Formula	Space group	Case	Method	Remark	Result
tetragonal W2VGeSi5(110) surface	I4mm	9.0 Å film	HSE06	-	density of states within about 0.2 eV of the Fermi level 0.410 states/eV per atom
monoclinic Al5P4As(010) surface	Cm	5.8 Å film	r2SCAN	-	electron affinity 5.0 eV
cubic InCuAuHf(110) surface	F-43m	9.2 Å film	HSE06	doubtful: it includes the strain energy of another functional's geometry	surface energy 1.3 J/m²
BaMnWO6	P312	(11-20) surface, 7.6 Å film	HSE06	-	ionization potential 7.3 eV
triclinic Zr6B2CS3	P-1	Cl-on-S substitution (Cl_S) (site 1 of 2), 1 in 9	r2SCAN	-	density of states within about 0.4 eV of the Fermi level 0.314 states/eV per atom
trigonal In3Pt2	P-3m1	As-on-Pt substitution (As_Pt), 1 in 12	optB88-vdW	doubtful: it includes the strain energy of another functional's geometry	substitution energy 1.7 eV
tetragonal Al2Cu2NiIrTi2	P-4m2	Cd-on-Cu substitution (Cd_Cu) (site 1 of 2), 1 in 8	r2SCAN	-	lattice constant a 4.251 Å; lattice constant c 6.067 Å; mean distance from the doped site to its 8 nearest neighbours 2.672 Å; change in volume per atom 2.076 %
Fe5Ga	Cmmm	(100) surface, 7.8 Å film	HSE12	-	net magnetic moment 2.5 μB per atom
monoclinic Zn7Cu2La3(100) surface	C2/m	4.4 Å film	r²SCAN+SOC	-	work function 3.2 eV
monoclinic Ge3Se2Te(010) surface	P21/m	8.1 Å film	LDA	-	theoretical smallest direct gap 0.845 eV
monoclinic Cu4TiHf2Si4	C2/m	neutral Cu-on-Si antisite (Cu_Si) (next to 6 Cu, 2 Hf and 1 Ti), 33-atom cell	HISS	-	density of states within about 0.4 eV of the Fermi level 0.295 states/eV per atom
orthorhombic SnCs2Br2Cl2I2	Fmmm	-	PET-OMAD-S (machine-learned potential)	-	volume 37 Å³ per atom